Simulation summary

[SOGGA] tetragonal GdNbO4 [I4_1/amd], at the lattice parameters of GdVO4: largest spin moment on one atom = 6.779 μB
[DFT-r2SCAN] monoclinic SrMoF6 [C2/m], ε_biax = +1.5% in the (100) plane, all other strains zero (remark: doubtful: it relaxed to a cell whose proportions differ from the given one's by over 8%): largest spin moment on one atom = 1.244 μB, energy relative to the unstrained cell = 2.844 meV/atom, mean in-plane stress, positive in tension = 2.050 GPa
[DFT-PBEsol] MoHgInF6 [P312] (remark: doubtful: two programs disagree under PBEsol): largest spin moment on one atom = 0.626 μB
[BEEF-vdW] monoclinic HfVSi2O7 [C2], under 3 GPa pressure: largest spin moment on one atom = 2.636 μB
[HSE12s] Ba3CoO6 [C2/m]: largest spin moment on one atom = 2.203 μB
[DFT-r2SCAN] cubic NiZrF6 [Fm-3m], biaxial ε∥ = +0.75%, (001) plane: largest spin moment on one atom = 1.785 μB, energy relative to the unstrained cell = 1.330 meV/atom, mean in-plane stress, positive in tension = 1.738 GPa
[PBEsol+U+SOC] VGaF6 [R-3], +2.25% biaxial strain in the (0001) plane, other dimensions held: largest spin moment on one atom = 1.884 μB, largest orbital moment on one atom, in size = 0.046 μB
[DFT-r2SCAN] Mn2GaSi [P4/mmm], on the lattice of Mn2AlSi (remark: doubtful: the cells may be in different spin or electronic states, so their differences needn't come from the stated change): largest spin moment on one atom = 2.335 μB